Calculated properties

We ran HSE06 on a near-interface O vacancy with incorporated NH in model 2 of the a-SiO2/a-InGaZnO4 stack (a-InGaZnO4 side of interface 2, d = 1.3 Å) (remark: one site in one model; not checked against measurements) and found that its binding energy (positive if bound) relative to a free NH radical, charge 0 before and after is 4.14 eV.